First-principles data

Q: What does Stillinger-Weber (force field) give for ZnHgS$_{2}$ (P3m1, trigonal)?
A: The bulk modulus is 87 GPa.

Task: estimate the Stillinger-Weber (force field) result for Zn$_{4}$Se$_{2}$TeS (Pm, monoclinic) ((1+1) SL).
Answer: bulk modulus 79 GPa

Task: estimate the MACE-MPA-0 (machine-learned potential) result for Ni$_{2}$PtFe (Pmm2, orthorhombic).
Answer: bulk modulus 213 GPa

Task: estimate the MACE-MPA-0 (machine-learned potential) result for Ni$_{2}$Co$_{2}$RuFe (Pc, monoclinic) ((2+2) SL).
Answer: bulk modulus 188 GPa

Task: estimate the PET-OMat-S (machine-learned potential) result for Sc$_{2}$PBi (R$\bar{3}$m, rhombohedral).
Answer: bulk modulus 74 GPa

Q: What does MACE-MPA-0 (machine-learned potential) give for Ba2ZrPbO6 (P4/mmm) (1 + 1 superlattice)?
A: The bulk modulus is 119 GPa.

Task: estimate the Stillinger-Weber (force field) result for Hg$_{2}$CdZnS$_{4}$ (Pm, monoclinic) ((1+1) SL).
Answer: bulk modulus 67 GPa

Task: estimate the PET-MAD-S 1.6 (machine-learned potential) result for IrAlMo$_{6}$ (P$\bar{4}$m2, tetragonal) ((2+2) SL).
Answer: bulk modulus 197 GPa

Q: What does PET-MAD-S 1.6 (machine-learned potential) give for NbTaCN (P3, trigonal) ((2+2) SL)?
A: The bulk modulus is 268 GPa.

Task: estimate the PET-OMAD-S+D3(BJ) (machine-learned potential) result for HfSeS (P$\bar{3}$m1, trigonal) ((4+4) SL).
Answer: bulk modulus 46 GPa

Task: estimate the PET-OMAD-S+D3(BJ) (machine-learned potential) result for MgSiS$_{3}$ (Cc, monoclinic).
Answer: bulk modulus 32 GPa

Q: What does Tersoff (force field) give for SiGe (I$\bar{4}$m2, tetragonal) ((3+3) SL)?
A: The bulk modulus is 86 GPa.